rhombohedral ordered Mg0.5Zn0.5O (#166)
functional: PBEsol+D3(BJ)
mean atomic volume: 9.3 Å3/atom

Mg2Cd2Sn2Se5S (Cm)
functional: PET-OMat-S (machine-learned potential)
mean atomic volume: 23.8 Å3/atom

trigonal KNaAsH (#156)
functional: GGA-PBEsol
mean atomic volume: 23.9 Å3/atom

orthorhombic Sc4AsSe3 (#65), under biaxial strain of +1% in the (001) plane
functional: r²SCAN
mean atomic volume: 20.7 Å3/atom